DFT results

DFT (PBE) run on Ga₂AlP₃ in P3m1, neutral phosphorus vacancy (VP) (site 4 of 6), 36-atom cell finished: calculated largest energy gap near the Fermi level = 0.640 eV, calculated HOMO-LUMO energy gap ΔEHL = 0.000 eV
PBE+D3(BJ) run on InGa₂Al₂As₅ in Cm, (010) slab, 8.2 Å film finished: calculated lowest direct bandgap = 1.143 eV
DFT (PBEsol) run on Al4PAs3 in Amm2, Sb substituting for As (site 2 of 2), 1 in 12 finished: energy of substitution = 0.90 eV
DFT (PBE) run on auricupride (AuCu₃), (111) slab, 6.5 Å film (remark: doubtful: the k-mesh, or the interpolation on it, may be too coarse) finished: electronic DOS in a window of about ±0.2 eV centered on the Fermi energy = 0.501 states/eV per atom
HSE06@PBE run on ZrSiO4, (110) film, about 9 Å thick, with Se for the outermost O finished: calculated lowest direct bandgap = 2.948 eV
DFT (PBE) run on PdTaNbS₆ in Cm, two-dimensional crystal, 1 layer finished: work function = 5.69 eV
PBE+D3(BJ) run on Pb₃SnO₄ in Pm finished: a-axis lattice constant = 5.574 Å, length of lattice vector b = 4.675 Å, c lattice constant = 5.829 Å, D_calc = 8.836 g cm⁻³, average nearest-neighbor distance = 2.220 Å, ∠(a, c) of the conventional cell = 95.72 °
DFT (PBE) run on LiPd₂Cu in Fm3̄m, (110) slab, 8.5 Å film finished: calculated Eg = 0.00 eV